First-principles data

Compound, Symmetry, System, Method, Density of states N(E) averaged over approximately EF ± 0.4 eV [states/eV per atom]
tetragonal Sc5Pt4Sn, P4/mmm, "Zr incorporated on the Sc sublattice (ZrSc) (site 3 of 3), 1 of 20 replaced", r²SCAN, 0.631